[LDA] layered hexagonal (held flat) ZnO with Sn on 2.08% of the cation sites and compensating vacancies on 2.08% of the cation sites, stress-free, one quasi-random Zn46SnO48 cell (remark: not checked against measurements): energy relative to the wurtzite phase = 92.1 meV per formula unit
[HISS + one-dimensional multiphonon theory with HSE06 coupling] β-trisilicon tetranitride, H_{i}-Ti_{Si} associate, spin magnetic moments of 0 and 1 μB in charge states +1 and 0, respectively, metastable in charge state 0 (remark: other routes probably dominate; depends on where the coupling is taken; such values missed their lab check badly, and real capture can be far faster): direct multiphonon capture cross-section at 300 K (hole capture at charge 0) = 1e-22 cm²
[r²SCAN+rVV10] α-PdCl2(110), reaction Pd(PEt3)* + PEt3(g) → Pd(PEt3)2* at a top Pd atom (originally bonded to 4 Cl), in-plane supercell area: 1.55 nm2 (remark: not checked against measurements): reaction energy of the ligand's uptake = -1.94 eV
[binary-encounter-Bethe (BEB) theory on G0W0 levels//ωB97X-D3(BJ)] gaseous As(NH2)2, name: diamidoarsenic (remark: this method missed its lab check): peak total electron-impact ionization cross section = 10.0 Å²
[HISS] interstitial F atom near the interface of a Si4O5N2 layer on Si(001), 0.6 Å from interface 2 on the amorphous Si4O5N2 side, Fermi level at the Si VBM, F2 molecules as reference, 1 Si neighbours (q = +1), 1 Si neighbours (q = -1) (remark: one site in one model; includes a wider rearrangement of the stack; the defect moves or rebonds away from this site; not checked against measurements): formation energy (charge -1) = -2.21 eV
[r²SCAN+rVV10] adsorbate-free Al(111), band of the rock of CH3 bonded to N (mixed with the antisymmetric N-C stretch of CH3 bonded to N; the 3rd highest in wavenumber of 3 such; 7 modes per cell) at the reacting site after the step Hf(NMe2)4 → Hf(NMe2)3* + NMe2*, slab model with a cell area of 1.1 nm² (remark: such values missed their lab check in r2SCAN+rVV10; the product may have lower forms): harmonic wavenumber (intensity-weighted mean) = 1072 cm-1, harmonic wavenumber with D in place of H = 824 cm-1
[r²SCAN-D4//ωB97X-D3(BJ)] gas-phase dissociative ionization e⁻ + Pd(OH)(Me-amd) → Pd(Me-amd) + OH⁺ + 2 e⁻, Me-amd: N,N'-dimethylacetamidinato (remark: not checked against measurements): thermochemical threshold energy at 0 K = 16.18 eV
[r²SCAN] amorphous In-Ga-Zn oxide (In:Ga:Zn = 1:3:2), In atom (bonded to 5 O; 3.77 Å from the defect) at an O vacancy with one H 3.8 Å away (charge -1; as H on metal; the missing O was bonded to 3 Ga; the metals nearest to the vacant site are Ga at 1.4 Å, In at 2.1 Å, Zn at 2.4 Å, Ga at 3.3 Å and Ga at 3.4 Å) (remark: such values missed their lab check, which had only other elements; a learned potential made the glass; metals trap two of the electrons, and in HSE06 such forms are almost never as stable as charge +1): quadrupole coupling C_Q of ¹¹⁵In = -299 MHz, field-gradient asymmetry η = 0.48
[r²SCAN molecular dynamics] reconstructed bare monoclinic HfO2(001) with O then replaced by 2 F at 5.7 per nm², recoil ejection of F from the surface, individual trajectory of fluorine recoiling perpendicularly outward from the very top of the slab, initial kinetic energy 8.017 eV, 1 F–Hf bond to the surface, 0 K, 1.06 nm² cell (remark: the fragment may still share charge with the slab where its flight was stopped): rise of the F (at 6.17 fs) = 0.54 Å, rise of the F (at 13.24 fs) = 1.07 Å, rise of the F (at 20.08 fs) = 1.51 Å, rise of the F (at 29.55 fs) = 2.04 Å, rise of the F (at 40.37 fs) = 2.56 Å, rise of the F (at 50.21 fs) = 3.00 Å
[optB88-vdW//rev-vdW-DF2] Ir(CH2CHCH2)3* → Ir(CH2CHCH2)2(CH2CCH2)* + H* on Ir(111) precovered with 5.0 CH3C/nm², periodic surface cell of 1.61 square nanometres (remark: this method puts whole depositions too far uphill): reaction energy (each species adsorbed separately) = -1.74 eV
[PBE0-D3(BJ)//ωB97X-D3(BJ)] gas-phase dissociative electron attachment e⁻ + Cu(OH)(iPr-amd) → Cu(OH)⁻ + iPr-amd, iPr-amd: N,N'-diisopropylacetamidinato (remark: not checked against measurements): thermochemical threshold energy at 0 K = 1.88 eV
[PBEsol ΔSCF on HSE06 geometries] heterostructure of SiO2 on 4H-SiC with (1-100) substrate orientation, O atom (bonded to 2 Si at 1.63 to 1.64 Å with an angle of 157°; 2.2 Å from the defect's centre; 3.5 Å into the amorphous SiO2 from the interface) at an O vacancy (charge 0; 2.6 Å into the amorphous SiO2 from the interface) in a stack (remark: atoms' shifts narrowly missed their lab check; one small model of the interface): core-level O 1s binding-energy shift (relative to the same atom without the defect) = -0.22 eV, initial-state part of the O 1s shift (relative to the same atom without the defect) = 0.05 eV, final-state (screening) part of the O 1s shift (relative to the same atom without the defect) = -0.27 eV
[r²SCAN+rVV10] CF2 on SH/H-terminated Ge(100)-(2×1), one of each per dimer, with the SH groups all on one side of the dimer row, non-dissociative adsorption, θ = 0.78 nm⁻² (remark: at best metastable, as a reacted form is lower in r2SCAN+rVV10): net Bader charge on the adsorbate = -0.07 e, vacuum level shift on adsorption = -0.01 eV
[HSE06] c-diindium trioxide, Zn_{In}-Ti_{In} associate, charge +1, spin 1/2, on the In site with 6 O at a mean 2.19 Å and the In site with 6 O at a mean 2.19 Å, about C1 symmetry, nucleus: In with 6 O at 2.15 to 2.26 Å, 2.26 Å from the atom with the most spin (remark: a lower, rearranged state exists): quadrupole coupling eQVzz/h of ¹¹⁵In = 170 MHz, field-gradient asymmetry η = 0.31, net spin on the atom (in its Voronoi cell) = -0.005 electrons, net s spin on the atom (in its PAW sphere) = -0.003 electrons, net p spin on the atom (in its PAW sphere) = -0.005 electrons, net d spin on the atom (in its PAW sphere) = -0.001 electrons
[rev-vdW-DF2] bare Cu(110) substrate, ordered monolayer of the thiol C6H6S (R-SH → RS* + ½ H2, R = phenyl), 3.19 molecules/nm², 2 per cell (remark: without the metal adatoms that real thiolates bind; a ring has leant over, and binds through its carbons): mean number of bonds to the surface = 4 per molecule, mean bond length from the molecule's S to the surface's Cu = 2.27 Å, mean bond length from the molecule's C to the surface's Cu = 2.36 Å
[optB88-vdW//rev-vdW-DF2] CCHCHCHC* → CHCHC* + CHC* on the Sc/Si-terminated ScSi(010) surface (lattice parameters c < a < b) (remark: the same calculation in rev-vdW-DF2 missed its lab check; a much lower path may exist): activation barrier from the adsorbed reactant = 1.69 eV